{"compound": "Ti2MoCN2", "space_group": "P3m1", "method": "PET-MAD-S 1.6 (machine-learned potential)", "elastic constant C44 [GPa]": 147.9, "Poisson's ratio (Hill average)": 0.296, "longitudinal speed of sound in a polycrystal [km/s]": 8.224, "transverse speed of sound in a polycrystal [km/s]": 4.424, "elastic Debye temperature [K]": 684.5}
{"compound": "Ta-Rh-Co compound TaRhCo2", "space_group": "P4/mmm, tetragonal", "system": "+1.5% (100) biaxial strain", "method": "PBE", "volume [Å³/atom]": 13.2}
{"compound": "MgSbF5", "space_group": "P2_1/c, monoclinic", "system": "+1.6% (010) biaxial strain", "method": "HSE06@PBE", "calculated band gap [eV]": 5.64}
{"compound": "cobalt palladium germanide (Co2PdGe)", "space_group": "Fm-3m, cubic", "system": "fixed Co2NiGe cell", "method": "PBE", "net magnetic moment [μB/atom]": 0.56}